Computed values

PET-OMAD-S+D3(BJ) (machine-learned potential) gives monoclinic Bi$_2$Sb$_2$STe$_5$ in P2/m, #10 a formation energy from the elements of -0.21 eV/atom.

r2SCAN+SOC predicts that NbW3Mo2 in P4/mmm (remark: doubtful: it includes the strain energy of another functional's geometry) has a formation energy from the elements of -0.06 eV/atom.